- clean Si(001)-(2×1) surface, reaction SiHCl3(g) → SiCl3* + H* (dissociative adsorption; SiCl3 goes to the Ge atom and H to the Si atom) at neighbouring atoms of two dimers in one row (bare Si and bare Ge), 2.36 nm² cell: rev-vdW-DF2//r2SCAN+rVV10 (remark: r2SCAN+rVV10 missed its lab check on barriers; the path was followed in a higher electronic state) surface reaction barrier from the adsorbed reactant, E_act 0.39 eV, transition-state energy relative to the separated reactants -0.02 eV, reverse activation energy 1.60 eV, maximum uphill energy along the reaction pathway, from any state to any later one 0.39 eV
- amorphous SiO2 with 4.1 OH per nm², etch step (*O)3SiCl + Cl2(g) → (*O)2SiCl2 + *OCl (Cl2 breaking the Si-O back bond), at the Si that starts bonded to O at 1.61, O at 1.63, O at 1.64 and Cl at 2.01 Å, whose 1.64 Å bond breaks, 1.45 nm² cell: HSE06-D3(BJ)//r2SCAN+rVV10 with a ωB97M-V cluster correction (remark: r2SCAN+rVV10 missed its lab check on barriers; a lower path may exist; one patch of a glass that a learned potential made; one site of one small amorphous model; the surface is metastable, as it has a lower form) E(TS) − E(adsorbed reactants) 3.53 eV, transition-state energy relative to the separated reactants 3.05 eV, reverse activation energy 2.69 eV, largest energy rise from any state to a later one on the reaction profile (overall barrier) 3.53 eV
- bare TiN(100) slab, reaction imidazole → N2C3H3* + H* (by N-H scission, with the H going to the surface's N), 1.16 nm² cell: optB88-vdW//r2SCAN+rVV10 (remark: r2SCAN+rVV10 missed its lab check on barriers; its electronic state is in doubt) E_TS − E_IS, with the adsorbed state as initial state (IS) 0.94 eV
- clean W(110), reaction C4H11OSi* + H2O → SiMe3(OMe) + OH* at a full inhibitor layer of methoxytrimethylsilane (bound by SiMe3(OMe) → SiC4H11O* + ½ H2; 2.7 per nm²), 1.48 nm² cell: RPBE//r2SCAN+rVV10 (remark: r2SCAN+rVV10 missed its lab check on layers' densities and losses; some of the layer's molecules broke further as it was packed) E_TS − E_IS, with the adsorbed state as initial state (IS) 0.61 eV, transition-state energy relative to the separated reactants 0.96 eV, reaction energy from the separated reactants to the adsorbed products -0.37 eV, ΔE_rxn (separated reactants → separated products) -1.91 eV, energy of desorption of the volatile product -1.54 eV
- H-terminated Si(100)-(2×1) (one H per dimer atom), etch step (*Si)2(*SiH)SnH + HCl(g) → (*Si)2SnHCl + *SiH2 (HCl breaking the Sn-Si dimer bond; Sn in place of the reacting Si atom), 1.18 nm² cell: rev-vdW-DF2//r2SCAN+rVV10 (remark: r2SCAN+rVV10 missed its lab check on barriers) E(TS) − E(adsorbed reactants) 1.07 eV, transition-state energy relative to the separated reactants 0.93 eV, reverse activation energy 1.53 eV, largest energy rise from any state to a later one on the reaction profile (overall barrier) 1.07 eV
- Cl-terminated Ge(001)-(2×1) except at the reaction site, reaction Ge2H6(g) → GeH3* + GeH3* (dissociative adsorption) at the two atoms of one dimer (bare Ge and bare Ge), 2.56 nm² cell: r2SCAN+rVV10 (remark: this method missed its lab check on barriers; a lower path may exist) surface reaction barrier from the adsorbed reactant, E_act 1.03 eV, transition-state energy relative to the separated reactants 0.17 eV, reverse activation energy 2.40 eV
- monoclinic HfO2(-111) ALD starting surface with 2.3 terminal hydroxyls and 2.3 bridging hydroxyls (OH) per nm², reaction O-H* + Si(nPr)Cl3 → O-Si(nPr)Cl2* + HCl (first ligand exchange), 1.31 nm² cell: HSE06-D3(BJ)//r2SCAN+rVV10 (remark: r2SCAN+rVV10 missed its lab check on barriers; a lower path may exist) barrier height with respect to the start of the path 0.44 eV, transition-state energy relative to the separated reactants -0.11 eV, reverse activation energy from an intermediate 1.98 eV, E_a,overall incl. desorption (largest energy increase from any state to a later one) 0.89 eV
- amorphous InGaZnO4 with 6.9 OH per nm², reaction O-Hf(NMe2)3* + H2O → O-Hf(NMe2)2(OH)* + HNMe2 (co-reactant's ligand exchange; following O-H* + Hf(NMe2)4 → O-Hf(NMe2)3* + HNMe2; the grafted Hf is bonded to one O and one OH of the surface), 1.16 nm² cell: rev-vdW-DF2//r2SCAN+rVV10 (remark: r2SCAN+rVV10 missed its lab check on barriers; a barrierless path may exist; a higher saddle may lie on the way; one patch of a glass that a learned potential made; other bonds change too; the saddle covers only a later part of the step) barrier height with respect to the start of the path -0.01 eV, transition-state energy relative to the separated reactants -1.07 eV, energy barrier of the reverse surface reaction, from adsorbed products 0.55 eV, E_a,overall incl. desorption (largest energy increase from any state to a later one) 0.74 eV
- H-terminated Si(001)-(2×1) apart from the reaction site, with one subsurface As atom directly below the reaction site, reaction SiH2Cl2(g) → SiH2Cl* + Cl* (dissociative adsorption) at the two atoms of one dimer (bare Si and bare Si), 2.36 nm² cell: r2SCAN+rVV10 (remark: this method missed its lab check on barriers; a barrierless path may exist) surface reaction barrier from the adsorbed reactant, E_act 0.27 eV, transition-state energy relative to the separated reactants -0.10 eV, reverse activation energy 1.42 eV, maximum uphill energy along the reaction pathway, from any state to any later one 0.27 eV
- β-Si3N4(0001) with 6.0 NH2 and 6.0 NH per nm², etch step (*N)2(*NH)ZrF + HF(g) + H2O(g) → (*N)2ZrF2···*NH2 + H2O(g) (HF adding across the Zr-N back bond (to *NH), with H2O as the proton's relay; Zr in place of the reacting Si atom; the site also has a dative bond to *NH), 1.50 nm² cell: rev-vdW-DF2//r2SCAN+rVV10 (remark: r2SCAN+rVV10 missed its lab check on barriers) E(TS) − E(adsorbed reactants) 0.39 eV, transition-state energy relative to the separated reactants -0.80 eV, backward activation energy E_a,b (adsorbed products as reference) 1.04 eV
- amorphous Al2O3 with 7.2 OH per 100 Å² of surface, reaction EtSH → SEt* + H* (by S-H scission; EtSH = ethanethiol), 1.11 nm² cell: r2SCAN+rVV10 (remark: this method missed its lab check on barriers; one patch of a glass that a learned potential made; the slab has a lower form) E_TS − E_IS, with the adsorbed state as initial state (IS) 0.65 eV, transition-state energy relative to the separated reactants -0.20 eV
- Cu2O(100) with 5.6 bridging OH per nm² (a model of copper's native oxide), reaction O-H* + Ru(EtCp)(NC4H4) → O-Ru(EtCp)* + pyrrole (Ru(EtCp)(NC4H4) = (ethylcyclopentadienyl)(pyrrolyl)ruthenium), 1.43 nm² cell: r2SCAN+rVV10 (remark: this method missed its lab check on barriers; a higher saddle may lie on the way) E_TS − E_IS, with the adsorbed state as initial state (IS) 1.32 eV, transition-state energy relative to the separated reactants 0.15 eV
- clean Si(001)-2×1 with +3.0% in-plane biaxial strain, reaction Al (second layer) + Si (top layer) → Al (top layer) + Si (second layer) (direct exchange between the top two layers; the two bonded atoms swap places directly, with no adatom or vacancy to help), 2.51 nm² cell: HSE06-D3(BJ)//r2SCAN+rVV10 (remark: not checked against measurements; a bare dimer is flat rather than buckled in some state; its electronic state is in doubt; on this stretched face a flat dimer may be lower) E_a from an intermediate 1.89 eV, reverse activation energy 2.34 eV
- wurtzite CoO(0001) with 5.7 bridging OH per nm² (a model of cobalt's native oxide), carrying the product of MoCl5 → MoCl4* + Cl*, reaction MoCl4* + H2 → MoHCl3* + HCl, 1.40 nm² cell: HSE06-D3(BJ)//r2SCAN+rVV10 (remark: not checked against measurements; a lower path may exist; a spin crossing wasn't calculated; the precursor's own reaction is doubtful) E_TS − E_IS, with the adsorbed state as initial state (IS) 0.42 eV, transition-state energy relative to the separated reactants 0.54 eV
- otherwise H-covered 4H-SiC(0001) with bilayer steps, reaction SiH4(g) → SiH3* + H* (dissociative adsorption; SiH3 goes to the C atom and H to the Si atom) at an atom of a step's edge and a top atom bonded to it (bare C and bare Si), 2.62 nm² cell: ωB97M-V//r2SCAN+rVV10 (remark: r2SCAN+rVV10 missed its lab check on barriers) surface reaction barrier from the adsorbed reactant, E_act 0.18 eV, transition-state energy relative to the separated reactants -0.31 eV, reverse activation energy 2.49 eV
- clean Mo(110), reaction HBpin → C6H12BO2* + H* (by C-H scission; HBpin = pinacolborane), 1.12 nm² cell: r2SCAN+rVV10 (remark: this method missed its lab check on barriers) E_TS − E_IS, with the adsorbed state as initial state (IS) 0.70 eV, transition-state energy relative to the separated reactants -1.42 eV
- clean In0.5Ga0.5P (110), reaction PH3(g) → PH2* + H* (dissociative adsorption; PH2 goes to the Ga atom and H to the P atom) at two bonded surface atoms (bare Ga and bare P), 1.36 nm² cell: HSE06-D3(BJ)//r2SCAN+rVV10 (remark: r2SCAN+rVV10 missed its lab check on barriers; one random arrangement of the alloy) surface reaction barrier from the adsorbed reactant, E_act 1.25 eV, transition-state energy relative to the separated reactants 0.31 eV, reverse activation energy 1.26 eV
- amorphous Ta2O5 with 4.7 OH per 100 Å² of surface, reaction AcOH* → AcOH at a full inhibitor layer of acetic acid (bound by AcOH + OH* → C2H3O2* + H2O; 3.9 per nm²), 1.27 nm² cell: rev-vdW-DF2//r2SCAN+rVV10 (remark: r2SCAN+rVV10 missed its lab check on layers' densities and losses; an unconfirmed saddle; one patch of a glass that a learned potential made; the saddle may be that of another motion; the slab has a lower form) E_a 0.89 eV
- clean Pt(111), reaction MoCl5 → MoCl4* + Cl* at a full inhibitor layer of 3-hexyne (bound by hexyne → C6H9* + ½ H2; 3.0 per nm²), 1.67 nm² cell: r2SCAN+rVV10 (remark: not checked against measurements; a surface atom is drawn up, over an unknown barrier; an unconfirmed saddle; the adsorbed precursor is ionized, so this holds only at about one per cell) E_TS − E_IS, with the adsorbed state as initial state (IS) 2.43 eV